Q: What does HSE06 on r2SCAN geometries give for an O atom (bonded to 1 In, 1 Ga and 2 Zn; 3.55 Å from the defect) at an O vacancy (charge +2; the missing O was bonded to 1 In and 3 Zn; nearest metals Zn at 2.2 Å, In at 2.2 Å, Zn at 2.4 Å, Zn at 2.5 Å and Zn at 3.3 Å) in amorphous InGaZnO4 (remark: such values missed their lab check; a learned potential made the glass)?
A: The quadrupole coupling C_Q of ¹⁷O is 1.99 MHz.

Q: What does LAK with a full core hole on r2SCAN geometries give for an O atom (neighbours Ga at 1.94 Å (which has 5 O), Zn at 1.99 Å (5 O), In at 2.07 Å (6 O), In at 2.20 Å (5 O)) in amorphous InGaZnO_x (In/Ga/Zn molar ratio 5/1/6) (defect-free, quenched sample 3, rearranged to a lower form, 1 eV broadening, energy scale calibrated to ZnO's measured peak) (remark: such values missed their lab check; a learned potential made the glass)?
A: The onset of the O K-edge absorption (where the cross-section reaches 0.25 Mb) is 532.14 eV, the centroid of the O K-edge absorption (over 528 to 548 eV) is 538.68 eV, the peak energy of the O K-edge absorption (1st of 2 peaks) is 534.2 eV and the peak energy of the O K-edge absorption (2nd of 2 peaks) is 535.7 eV.